Calculated properties

Zn2Cu2Ca (space group I4/mmm, #139); PBEsol; phonon-limited resistivity at 300 K: 9.1 μΩ cm
Ag3Rh (space group P63/mmc); PBEsol; phonon-limited resistivity at 300 K: 14.6 μΩ cm
VPtAl2 (space group P4/mmm); r2SCAN; phonon-limited resistivity at 300 K: 14.7 μΩ cm
Zn2Sc2Zr (space group I4/mmm); r2SCAN (remark: doubtful); phonon-limited resistivity at 300 K: 47.7 μΩ cm
Sn3PdSr (space group I4mm, #107); r2SCAN; phonon-limited resistivity at 300 K: 24.2 μΩ cm
SnAlMg6 (space group Amm2, #38); PBEsol; phonon-limited resistivity at 300 K: 11.4 μΩ cm
Cu4Zn2Pt (space group I4/mmm, #139); r2SCAN; phonon-limited resistivity at 300 K: 5.9 μΩ cm
InRuMg2 (space group Imm2, #44); PBEsol; phonon-limited resistivity at 300 K: 43.2 μΩ cm
Al3Nb2Hf2 (space group P6/mmm, #191), same cell size and shape as Hf2Zr2Al3; PBEsol; phonon-limited resistivity at 300 K: 90.3 μΩ cm
Al3CuAgLa (space group P-6m2, #187); PBEsol; phonon-limited resistivity at 300 K: 18.9 μΩ cm
Zr2PtPd (space group Cmmm), on the lattice of Ti2PtPd; PBEsol; phonon-limited resistivity at 300 K: 9.1 μΩ cm
ZnNi3Si2 (space group P6/mmm, #191); PBEsol; phonon-limited resistivity at 300 K: 15.0 μΩ cm
Ag5Si (space group P-62m, #189); PBEsol; phonon-limited resistivity at 300 K: 14.0 μΩ cm
PtZr2Ti (space group Ama2, #40); r2SCAN; phonon-limited resistivity at 300 K: 104.2 μΩ cm
InSc2Mg (space group Cmcm, #63); r2SCAN; phonon-limited resistivity at 300 K: 24.7 μΩ cm
AlGa2N2P (space group P3m1, #156), -2% (11-20) biaxial strain; r2SCAN (remark: doubtful); phonon-limited resistivity at 300 K: 33.7 μΩ cm